We ran SevenNet-0+D3(BJ) (machine-learned potential) on CdZn2S3 (Cmc2_1, orthorhombic) (remark: without LO-TO splitting) and found that its highest-frequency Γ mode without LO–TO splitting is 304 cm⁻¹.
When CuScS2O8 (C2/m, monoclinic) is calculated with r²SCAN (remark: doubtful: two programs disagree under PBEsol), the effective mass of electrons is 2.53 m_0.
We ran r²SCAN on ordered Hg0.5Zn0.5Se0.75Te0.25 (C2, monoclinic) (cell parameters taken from Cd2Zn2Se3Te) and found that its theoretical Eg is 0.42 eV.
When La3Au2 (I4/mmm) is calculated with GGA-PBEsol (remark: doubtful), the cell length c is 19.00 Å.